Calculated properties

At the r2SCAN with a full core hole level, an O atom (neighbours Ga at 2.03 Å (which has 5 O), In at 2.04 Å (4 O), In at 2.22 Å (6 O); 2.34 Å from the defect) at an O vacancy (charge +2; the missing O was bonded to 2 In and 1 Ga; nearest metals In at 2.3 Å, In at 2.5 Å, Ga at 3.0 Å, In at 3.2 Å and Ga at 3.4 Å) in amorphous InGaZnO4 (remark: such values missed their lab check; a learned potential made the glass) shows an E_onset(with defect) − E_onset(without defect) for the same atom's O K-edge absorption of -0.93 eV and an O K-edge XAS spectral centroid relative to that of the same atom in the absence of the defect of -0.58 eV.